Relaxed structures from a DFT study of Mg on Ga's site at the Ga core of the 30° Shockley partial in GaSb (F-43m)

They can include metastable forms and reference structures, such as a clean host or a free molecule. Learned potentials proposed many of the starting structures, and made any amorphous part.

The defect in the dipole's cell (Ga287MgSb288, charge -1), relaxed in r2SCAN:
576
Lattice="23.1983 -21.2788 1.0439 21.9976 21.2788 -0.9209 0 0 17.3492" pbc="T T T"
Sb 13.519 10.188 -0.4
Ga 31.075 11.066 -0.31
Sb 18.609 6.636 -0.202
Sb 26.133 6.619 -0.166
Ga 21.12 7.511 -0.165
Ga 28.629 7.5 -0.222
Sb 21.089 10.166 -0.178
Sb 28.594 10.152 -0.226
Ga 16.052 11.046 -0.243
Ga 23.595 11.045 -0.17
Sb 16.08 13.701 -0.215
Ga 26.094 14.587 -0.162
Ga 18.676 3.984 -0.131
Ga 26.207 3.966 -0.109
Sb 23.595 13.702 -0.131
Ga 18.598 14.595 -0.138
Sb 26.122 17.243 -0.082
Ga 23.831 0.429 0.046
Sb 18.691 17.253 -0.034
Ga 21.201 18.151 -0.01
Sb 14.019 -0.478 0.147
Ga 16.462 0.453 0.054
Ga 14.035 -3.141 0.303
Ga 29.049 -3.1 0.26
Sb 34.249 -3.865 0.399
Ga 11.609 -6.825 0.503
Ga 34.221 -6.549 0.512
Sb 11.628 -4.212 0.509
Sb 9.079 -7.581 0.642
Ga 6.609 -3.13 0.775
Ga 36.823 -3.05 0.933
Sb 6.651 -0.451 0.937
Ga 4.214 0.48 1.051
Sb 44.603 -0.459 1.193
Ga 42.125 0.444 1.253
Sb 4.567 3.122 1.307
Sb 36.959 -0.391 1.416
Ga 7.121 3.992 1.374
Sb 7.181 6.654 1.475
Ga 37.318 4.076 1.646
Sb 37.351 6.711 1.672
Ga 9.718 7.508 1.686
Ga 12.262 11.107 1.743
Sb 12.361 3.048 1.828
Sb 34.838 3.217 1.829
Ga 32.361 7.567 1.805
Sb 32.34 10.206 1.831
Ga 14.868 3.98 1.944
Sb 14.814 6.639 1.856
Sb 29.89 6.631 1.938
Sb 17.32 10.165 1.935
Sb 10.369 -0.671 2.004
Ga 29.953 3.973 2.002
Sb 22.378 6.622 2.012
Ga 17.336 7.51 1.955
Ga 24.88 7.501 2.004
Sb 24.846 10.154 1.993
Ga 19.833 11.05 1.991
Ga 27.344 11.034 1.952
Sb 19.847 13.707 2.032
Sb 27.334 13.686 1.986
Sb 32.532 -0.437 2.126
Sb 19.946 3.088 2.061
Sb 27.467 3.085 2.063
Ga 22.448 3.969 2.073
Ga 22.357 14.593 2.052
Sb 22.419 17.25 2.148
Ga 24.92 18.15 2.121
Sb 25.133 -0.456 2.206
Ga 20.098 0.441 2.236
Ga 27.627 0.43 2.162
Sb 17.609 -0.448 2.284
Ga 12.737 0.442 2.26
Sb 20.267 -18.166 2.392
Ga 22.768 -17.266 2.356
Sb 22.834 -14.61 2.433
Ga 25.344 -13.724 2.441
Ga 22.827 -6.641 2.436
Sb 22.763 -3.987 2.366
Ga 17.75 -3.101 2.391
Ga 25.264 -3.108 2.369
Ga 17.849 -13.703 2.502
Sb 17.851 -11.054 2.525
Sb 25.369 -11.066 2.47
Ga 20.349 -10.174 2.474
Ga 27.885 -10.184 2.513
Sb 20.325 -7.522 2.455
Sb 27.878 -7.526 2.484
Ga 15.311 -6.659 2.537
Sb 15.269 -4.005 2.481
Sb 30.358 -3.977 2.462
Ga 32.878 -3.059 2.498
Ga 30.397 -6.636 2.561
Ga 10.338 -3.26 2.615
Sb 32.945 -11.091 2.676
Ga 12.847 -10.217 2.666
Sb 12.832 -7.575 2.696
Sb 35.482 -7.494 2.724
Ga 34.829 0.698 2.66
Ga 7.827 -6.713 2.829
Sb 7.845 -4.07 2.888
Ga 38.02 -6.653 2.978
Ga 8.113 0.456 2.995
Sb 38.073 -3.992 3.089
Ga 40.623 -3.13 3.175
Sb 3.055 -0.46 3.226
Ga 0.58 0.453 3.295
Sb 40.895 -0.472 3.411
Ga 38.425 0.388 3.521
Sb 8.433 3.072 3.528
Sb 38.541 3.084 3.747
Ga 10.999 3.889 3.919
Sb 10.997 6.579 3.888
Ga 36.108 7.567 3.859
Sb 13.52 10.183 3.942
Ga 33.631 4.166 3.988
Sb 33.59 6.775 3.984
Ga 13.519 7.506 3.998
Ga 31.093 11.055 4.025
Sb 18.606 6.619 4.137
Ga 28.638 7.513 4.112
Sb 28.599 10.165 4.111
Ga 16.046 11.058 4.086
Sb 16.064 13.723 4.12
Sb 16.153 3.091 4.156
Sb 31.213 3.086 4.156
Ga 18.671 3.967 4.211
Ga 26.208 3.966 4.227
Sb 26.144 6.621 4.17
Ga 21.116 7.504 4.174
Sb 21.094 10.159 4.159
Ga 23.6 11.045 4.167
Sb 23.611 13.702 4.205
Ga 18.589 14.595 4.203
Ga 26.113 14.592 4.174
Ga 31.285 0.402 4.306
Sb 23.716 3.085 4.252
Sb 18.646 17.253 4.305
Sb 26.17 17.252 4.253
Ga 21.164 18.148 4.325
Sb 21.393 -0.451 4.391
Sb 28.811 -0.458 4.385
Ga 16.294 0.447 4.424
Ga 23.881 0.435 4.367
Sb 24.001 -18.161 4.518
Ga 26.52 -17.261 4.529
Ga 21.5 -3.103 4.522
Sb 13.792 -0.474 4.542
Ga 19.023 -17.274 4.579
Sb 26.596 -14.604 4.614
Ga 21.582 -13.725 4.61
Sb 21.597 -11.067 4.639
Ga 24.103 -10.184 4.635
Sb 24.086 -7.528 4.613
Ga 26.598 -6.651 4.637
Ga 19.071 -6.643 4.625
Sb 19.011 -3.991 4.558
Sb 26.542 -3.996 4.556
Ga 14.008 -3.123 4.645
Ga 29.054 -3.104 4.595
Sb 19.083 -14.614 4.65
Ga 29.119 -13.722 4.677
Sb 29.158 -11.058 4.697
Ga 16.602 -10.179 4.704
Sb 16.579 -7.53 4.691
Sb 14.115 -11.08 4.803
Ga 31.685 -10.173 4.818
Sb 31.701 -7.497 4.758
Ga 11.545 -6.648 4.85
Sb 34.25 -3.877 4.751
Ga 34.226 -6.562 4.856
Sb 11.522 -3.978 4.863
Sb 9.072 -7.574 4.981
Ga 6.677 -3.142 5.106
Ga 36.823 -3.085 5.247
Sb 6.92 -0.476 5.213
Ga 34.904 0.694 5.175
Ga 4.419 0.453 5.342
Sb 44.512 -0.461 5.562
Ga 42.03 0.442 5.649
Sb 4.596 3.111 5.634
Sb 37.185 -0.467 5.709
Ga 7.137 3.983 5.693
Sb 7.192 6.647 5.8
Ga 37.347 4.056 5.931
Sb 37.362 6.695 6
Ga 9.724 7.504 6.017
Sb 34.876 3.194 6.079
Ga 12.26 11.104 6.082
Sb 12.322 3.028 6.184
Sb 14.801 6.619 6.199
Ga 32.355 7.571 6.187
Sb 32.338 10.209 6.189
Ga 14.848 3.954 6.289
Ga 29.943 3.977 6.304
Sb 22.381 6.622 6.349
Sb 29.882 6.634 6.277
Ga 17.327 7.497 6.286
Ga 24.882 7.499 6.338
Sb 17.317 10.153 6.258
Sb 24.844 10.152 6.332
Ga 19.832 11.043 6.323
Ga 27.342 11.03 6.292
Sb 27.328 13.68 6.333
Sb 32.748 -0.384 6.411
Sb 19.951 3.089 6.399
Sb 27.459 3.084 6.403
Ga 22.452 3.969 6.411
Sb 19.851 13.7 6.362
Ga 22.36 14.591 6.38
Ga 24.927 18.154 6.437
Ga 20.125 0.441 6.534
Ga 27.577 0.429 6.545
Sb 22.425 17.248 6.463
Sb 17.644 -0.453 6.555
Sb 25.096 -0.46 6.57
Sb 20.246 -18.169 6.735
Ga 22.753 -17.268 6.698
Sb 22.755 -3.991 6.703
Ga 17.753 -3.105 6.716
Ga 25.254 -3.112 6.698
Sb 22.825 -14.611 6.773
Ga 17.853 -13.707 6.833
Ga 25.335 -13.718 6.781
Sb 25.367 -11.061 6.807
Ga 20.348 -10.177 6.813
Sb 20.321 -7.524 6.797
Sb 27.885 -7.518 6.821
Ga 22.821 -6.645 6.775
Sb 15.273 -4.009 6.801
Sb 30.374 -3.958 6.795
Ga 32.899 -3.023 6.843
Ga 12.568 0.425 6.761
Sb 17.851 -11.057 6.864
Ga 27.885 -10.178 6.853
Ga 15.317 -6.662 6.862
Ga 30.406 -6.623 6.898
Sb 32.945 -11.096 7.014
Ga 12.845 -10.219 6.968
Sb 12.835 -7.579 6.961
Sb 35.474 -7.498 7.072
Ga 10.308 -3.256 7.143
Ga 7.82 -6.724 7.174
Ga 38.009 -6.652 7.33
Sb 7.821 -4.084 7.265
Sb 38.044 -3.989 7.428
Ga 40.59 -3.123 7.528
Sb 3.108 -0.453 7.484
Ga 7.938 0.48 7.502
Ga 0.629 0.451 7.573
Sb 10.291 -0.664 7.755
Sb 40.764 -0.456 7.811
Sb 8.393 3.092 7.886
Ga 38.271 0.471 7.975
Sb 38.508 3.135 8.099
Sb 10.985 6.583 8.23
Ga 36.107 7.567 8.186
Ga 10.977 3.899 8.269
Ga 33.647 4 8.305
Sb 33.625 6.661 8.308
Ga 13.51 7.505 8.336
Sb 13.518 10.18 8.279
Ga 16.052 11.036 8.411
Ga 31.074 11.067 8.364
Sb 16.081 13.688 8.437
Sb 16.172 3.09 8.493
Sb 31.178 3.112 8.483
Ga 18.676 3.984 8.546
Sb 18.608 6.636 8.475
Sb 26.132 6.619 8.51
Ga 21.119 7.511 8.51
Ga 28.627 7.5 8.453
Sb 21.089 10.165 8.499
Sb 28.593 10.152 8.45
Ga 23.595 11.045 8.505
Sb 23.594 13.701 8.546
Ga 18.596 14.593 8.529
Ga 26.093 14.587 8.514
Ga 31.414 0.467 8.564
Sb 23.712 3.081 8.593
Ga 26.206 3.966 8.567
Sb 26.122 17.243 8.595
Sb 18.676 17.251 8.621
Ga 21.19 18.147 8.646
Sb 21.34 -0.453 8.742
Sb 28.913 -0.451 8.682
Ga 23.831 0.428 8.721
Ga 16.462 0.453 8.73
Sb 24.009 -18.164 8.845
Sb 14.019 -0.478 8.823
Ga 19.015 -17.275 8.927
Ga 26.529 -17.266 8.853
Sb 26.598 -14.609 8.941
Sb 24.088 -7.529 8.948
Sb 18.999 -3.988 8.898
Sb 26.53 -3.992 8.881
Ga 21.493 -3.104 8.861
Ga 29.034 -3.103 8.911
Sb 19.075 -14.615 8.991
Ga 21.575 -13.727 8.951
Ga 29.124 -13.736 9.007
Sb 21.597 -11.07 8.976
Sb 29.156 -11.069 9.032
Ga 16.59 -10.185 9.041
Ga 24.102 -10.185 8.973
Sb 16.563 -7.532 9.031
Ga 19.057 -6.642 8.964
Ga 26.597 -6.648 8.97
Ga 14.036 -3.141 8.979
Sb 14.092 -11.062 9.136
Sb 31.692 -7.503 9.097
Sb 34.226 -3.874 9.1
Ga 31.68 -10.179 9.155
Ga 11.608 -6.824 9.179
Ga 34.213 -6.559 9.203
Sb 11.628 -4.211 9.186
Sb 9.078 -7.58 9.318
Ga 6.609 -3.131 9.451
Ga 36.801 -3.066 9.607
Sb 6.65 -0.452 9.612
Ga 4.212 0.478 9.726
Sb 44.592 -0.463 9.864
Ga 42.11 0.434 9.945
Sb 4.565 3.119 9.982
Ga 7.119 3.989 10.049
Sb 36.955 -0.413 10.123
Sb 7.178 6.649 10.15
Ga 37.314 4.06 10.305
Sb 37.35 6.698 10.337
Ga 9.715 7.503 10.36
Ga 12.256 11.106 10.418
Sb 12.361 3.049 10.503
Sb 34.834 3.202 10.506
Sb 14.813 6.639 10.533
Ga 32.361 7.566 10.472
Sb 32.34 10.205 10.502
Ga 14.868 3.981 10.619
Sb 29.889 6.631 10.611
Ga 17.333 7.52 10.628
Sb 17.312 10.177 10.608
Ga 27.342 11.035 10.627
Sb 10.368 -0.671 10.681
Sb 19.945 3.09 10.738
Sb 27.467 3.082 10.737
Ga 22.448 3.969 10.749
Ga 29.952 3.974 10.678
Sb 22.377 6.623 10.688
Ga 24.879 7.502 10.68
Sb 24.844 10.155 10.67
Ga 19.827 11.057 10.664
Sb 19.838 13.714 10.708
Sb 27.332 13.687 10.662
Ga 22.348 14.596 10.724
Sb 32.526 -0.451 10.809
Ga 27.627 0.427 10.838
Sb 22.401 17.252 10.816
Ga 24.906 18.149 10.792
Sb 25.133 -0.458 10.88
Ga 12.736 0.442 10.936
Ga 20.099 0.442 10.912
Ga 22.761 -17.272 11.029
Sb 22.764 -3.989 11.038
Ga 25.266 -3.11 11.038
Sb 17.61 -0.448 10.96
Sb 20.26 -18.174 11.068
Sb 22.828 -14.616 11.107
Ga 25.337 -13.731 11.115
Sb 25.36 -11.074 11.143
Ga 20.347 -10.177 11.147
Sb 20.324 -7.524 11.128
Ga 22.826 -6.643 11.109
Sb 30.294 -3.994 11.112
Ga 17.752 -3.101 11.067
Ga 17.845 -13.709 11.175
Sb 17.849 -11.058 11.197
Ga 27.874 -10.195 11.187
Sb 27.862 -7.538 11.156
Ga 15.312 -6.659 11.211
Ga 30.377 -6.652 11.235
Sb 15.271 -4.005 11.156
Ga 32.788 -3.088 11.169
Ga 12.848 -10.218 11.339
Ga 10.337 -3.26 11.292
Sb 32.94 -11.098 11.353
Sb 12.833 -7.576 11.371
Sb 35.481 -7.499 11.405
Ga 34.823 0.686 11.365
Ga 7.825 -6.713 11.504
Ga 38.031 -6.659 11.62
Sb 7.843 -4.07 11.565
Sb 38.075 -4.034 11.714
Ga 8.111 0.455 11.67
Ga 40.591 -3.152 11.826
Sb 3.048 -0.461 11.899
Ga 0.571 0.448 11.969
Sb 40.875 -0.487 12.092
Ga 38.417 0.414 12.239
Sb 8.432 3.071 12.203
Sb 38.546 3.106 12.412
Ga 36.111 7.564 12.527
Ga 10.998 3.89 12.594
Sb 10.996 6.58 12.563
Sb 13.519 10.188 12.618
Ga 33.627 4.177 12.655
Sb 33.589 6.784 12.652
Ga 13.516 7.511 12.674
Ga 31.094 11.054 12.698
Sb 16.153 3.093 12.832
Sb 31.213 3.088 12.829
Sb 18.601 6.629 12.813
Sb 26.145 6.621 12.844
Ga 21.113 7.51 12.849
Ga 28.639 7.514 12.787
Sb 21.087 10.166 12.834
Sb 28.599 10.165 12.785
Ga 23.594 11.049 12.842
Ga 16.042 11.077 12.763
Sb 16.051 13.738 12.796
Ga 26.107 14.593 12.849
Sb 23.717 3.084 12.927
Ga 18.669 3.975 12.886
Ga 26.21 3.965 12.902
Sb 23.603 13.707 12.879
Ga 18.574 14.607 12.879
Sb 26.158 17.253 12.927
Ga 23.883 0.433 13.042
Ga 31.288 0.404 12.985
Sb 18.625 17.264 12.979
Ga 21.145 18.146 12.998
Sb 21.395 -0.451 13.066
Sb 28.813 -0.459 13.061
Ga 16.294 0.449 13.099
Sb 23.993 -18.167 13.192
Ga 26.513 -17.268 13.203
Sb 19.016 -3.99 13.233
Sb 26.533 -3.998 13.232
Ga 21.507 -3.103 13.198
Sb 13.793 -0.473 13.217
Ga 19.025 -17.262 13.254
Sb 19.085 -14.606 13.325
Sb 26.588 -14.613 13.288
Ga 21.583 -13.721 13.285
Sb 21.597 -11.065 13.314
Ga 24.102 -10.184 13.309
Sb 24.084 -7.529 13.288
Ga 26.594 -6.653 13.313
Ga 19.074 -6.643 13.299
Ga 14.009 -3.122 13.319
Ga 29.041 -3.107 13.271
Ga 29.11 -13.734 13.352
Sb 29.142 -11.074 13.371
Ga 16.603 -10.178 13.377
Sb 16.581 -7.53 13.365
Sb 31.671 -7.531 13.429
Sb 34.113 -3.915 13.356
Sb 14.118 -11.082 13.473
Ga 31.665 -10.196 13.493
Ga 11.546 -6.649 13.524
Ga 34.171 -6.568 13.513
Sb 11.523 -3.979 13.537
Sb 9.072 -7.575 13.655
Ga 6.668 -3.143 13.781
Mg 36.724 -3.061 13.921
Sb 6.916 -0.476 13.887
Ga 34.938 0.727 13.881
Ga 4.415 0.451 14.015
Sb 44.506 -0.462 14.238
Ga 42.023 0.437 14.324
Sb 4.594 3.11 14.308
Sb 37.214 -0.386 14.448
Ga 7.135 3.983 14.367
Sb 7.191 6.647 14.474
Ga 37.347 4.065 14.604
Sb 37.364 6.704 14.673
Ga 9.724 7.507 14.692
Sb 34.865 3.228 14.754
Ga 12.259 11.126 14.753
Sb 12.322 3.03 14.859
Sb 14.8 6.624 14.874
Ga 32.356 7.574 14.859
Sb 17.309 10.169 14.939
Sb 32.339 10.211 14.863
Ga 14.848 3.958 14.964
Ga 29.946 3.979 14.978
Sb 22.38 6.623 15.022
Sb 29.884 6.635 14.951
Ga 17.324 7.51 14.964
Ga 24.882 7.5 15.011
Sb 24.843 10.154 15.005
Ga 19.826 11.05 15
Ga 27.341 11.031 14.966
Sb 19.843 13.707 15.035
Sb 27.326 13.681 15.006
Sb 32.761 -0.384 15.079
Sb 19.951 3.091 15.072
Sb 27.462 3.083 15.078
Ga 22.452 3.97 15.085
Ga 22.353 14.595 15.057
Sb 22.412 17.253 15.139
Ga 24.917 18.155 15.113
Sb 17.645 -0.452 15.23
Sb 25.099 -0.46 15.246
Ga 20.126 0.442 15.208
Ga 27.58 0.428 15.22
Sb 20.242 -18.169 15.408
Ga 22.748 -17.269 15.372
Sb 22.824 -14.611 15.447
Sb 22.761 -3.99 15.382
Ga 17.755 -3.105 15.39
Ga 25.262 -3.111 15.382
Ga 12.568 0.426 15.436
Ga 17.854 -13.699 15.507
Ga 25.333 -13.72 15.456
Sb 17.853 -11.05 15.538
Sb 25.365 -11.062 15.482
Ga 20.351 -10.172 15.489
Ga 27.882 -10.181 15.528
Sb 20.323 -7.52 15.473
Sb 27.881 -7.52 15.497
Ga 15.319 -6.662 15.536
Ga 22.825 -6.643 15.452
Sb 15.275 -4.009 15.475
Sb 30.348 -3.96 15.481
Ga 32.863 -3.037 15.479
Ga 12.848 -10.221 15.64
Sb 12.837 -7.581 15.635
Ga 30.401 -6.625 15.57
Sb 32.947 -11.093 15.687
Sb 35.48 -7.475 15.729
Ga 7.819 -6.725 15.848
Ga 10.306 -3.256 15.816
Sb 7.818 -4.085 15.937
Ga 38.023 -6.619 16.03
Sb 38.095 -3.978 16.15
Ga 40.599 -3.124 16.237
Sb 3.107 -0.453 16.159
Ga 0.629 0.453 16.244
Ga 7.937 0.481 16.175
Sb 10.29 -0.664 16.427
Sb 40.761 -0.447 16.494
Ga 38.293 0.559 16.642
Sb 8.393 3.093 16.56
Sb 38.524 3.197 16.79
Ga 10.977 3.901 16.944
Sb 10.986 6.586 16.905
Ga 36.11 7.571 16.862
Ga 33.642 4.018 16.981
Sb 33.625 6.673 16.987
Ga 13.51 7.512 17.011
Ga 31.418 0.465 17.219
Sb 16.172 3.09 17.166
Sb 31.181 3.113 17.157
Sb 23.712 3.081 17.267
Sb 21.341 -0.452 17.416
Sb 28.917 -0.449 17.36
Sb 24.009 -18.162 17.518
Ga 26.529 -17.264 17.527
Ga 21.493 -3.103 17.537
Ga 19.033 -17.249 17.602
Sb 26.6 -14.607 17.616
Ga 21.584 -13.715 17.626
Ga 24.108 -10.178 17.649
Sb 24.093 -7.523 17.626
Ga 19.059 -6.641 17.639
Ga 26.604 -6.644 17.649
Sb 18.999 -3.986 17.573
Sb 26.541 -3.987 17.572
Sb 19.085 -14.595 17.666
Ga 29.126 -13.732 17.681
Sb 21.603 -11.06 17.652
Sb 29.159 -11.065 17.706
Ga 16.591 -10.181 17.717
Sb 16.564 -7.529 17.706
Sb 14.094 -11.059 17.812
Ga 31.683 -10.173 17.826
Sb 31.698 -7.496 17.769
